Crystal; Case; Method; Remark; Zn 2p core-level shift (CLS) from the mean Zn binding energy in the pristine film [eV]
amorphous InZnO_x (In/Zn = 1/3); "Zn atom (neighbours O at 1.96, 1.96, 1.97 and 2.04 Å; nearest metal Zn at 3.00 Å), no defects, quench #6"; HSE06 ΔSCF on r2SCAN geometries; "not checked against measurements; a learned potential made the glass"; -0.19
amorphous Ga-Zn oxide (Ga:Zn = 1:2); "Zn atom (with a share of the trapped electrons; neighbours O at 1.99, 1.99 and 2.02 Å; nearest metal Zn at 2.43 Å; 1.76 Å from the defect) at an O vacancy holding one H (charge -1; as H on metal; the missing O was bonded to 4 Zn; nearest metals Zn at 1.8 Å, Zn at 1.8 Å, Zn at 2.0 Å, Zn at 2.2 Å and Ga at 3.1 Å)"; LAK ΔSCF on r2SCAN geometries; "not checked against measurements; a learned potential made the glass; it may ionize in a larger cell; metals trap two of the electrons, and in HSE06 such forms are almost never as stable as charge +1; without the cell's charged background, about 0.2 eV higher per unit of positive charge"; -0.65
amorphous indium gallium zinc oxide with an atomic ratio of In:Ga:Zn = 1:3:6; "Zn atom (neighbours O at 1.84, 1.85 and 1.96 Å; nearest metal Zn at 2.96 Å; 2.01 Å from the defect) at an O vacancy (charge +2; the missing O was bonded to 1 Ga and 3 Zn; nearest metals Zn at 2.0 Å, Zn at 2.0 Å, Ga at 2.2 Å, Zn at 2.8 Å and Ga at 3.0 Å)"; r2SCAN ΔSCF; "not checked against measurements; a learned potential made the glass; includes a lasting rearrangement of the glass; without the cell's charged background, about 0.2 eV higher per unit of positive charge"; 1.06
amorphous indium gallium zinc oxide with an atomic ratio of In:Ga:Zn = 1:1:4; "Zn atom (with a share of the trapped electrons; neighbours O at 1.94, 1.96 and 2.13 Å; nearest metal Zn at 2.53 Å; 1.61 Å from the defect) at an O vacancy (charge 0; the missing O was bonded to 1 In and 2 Zn; nearest metals Zn at 1.6 Å, Zn at 1.7 Å, In at 1.8 Å, Zn at 2.8 Å and In at 3.0 Å)"; LAK ΔSCF on r2SCAN geometries; "not checked against measurements; a learned potential made the glass"; 0.17